First-principles data

Q: What does LAK ΔSCF on r2SCAN geometries give for an In atom (with a share of the trapped electrons; neighbours O at 2.05, 2.13, 2.26 and 2.32 Å; nearest metal In at 2.76 Å; 2.5 Å from the defect) at interstitial H (charge -1; as a hydroxyl; nearest metals In at 2.5 Å, In at 2.5 Å, In at 2.8 Å, Zn at 2.8 Å and In at 3.0 Å) in amorphous InGaZnO4 (cooled at 270 K/ps) (remark: not checked against measurements; a learned potential made the glass; metals trap two of the electrons, and in HSE06 such forms are almost never as stable as charge +1; without the cell's charged background, about 0.2 eV higher per unit of positive charge)?
A: The core-level In 3d binding-energy shift (relative to its element's mean in the defect-free film) is -0.44 eV.

Q: What does LAK ΔSCF on r2SCAN geometries give for an In atom (neighbours O at 2.03, 2.05, 2.06 and 2.12 Å; nearest metal In at 3.33 Å; 2.32 Å from the defect) at an O vacancy (charge +2; the missing O was bonded to 4 In; nearest metals In at 2.2 Å, In at 2.3 Å, In at 2.3 Å, In at 2.7 Å and In at 3.6 Å) in amorphous In2O3 (remark: not checked against measurements; a learned potential made the glass; includes a lasting rearrangement of the glass; without the cell's charged background, about 0.2 eV higher per unit of positive charge)?
A: The core-level In 3d binding-energy shift (relative to its element's mean in the defect-free film) is 0.03 eV.

Q: What does r2SCAN ΔSCF give for an In atom (neighbours O at 2.03, 2.04, 2.14, 2.24 and 2.34 Å; nearest metal Ga at 3.03 Å) in amorphous In-Ga-Zn oxide (In:Ga:Zn = 2:1:1) (defect-free, quenched sample 6) (remark: not checked against measurements; a learned potential made the glass)?
A: The core-level In 3d binding-energy shift (relative to its element's mean in the defect-free film) is -0.01 eV.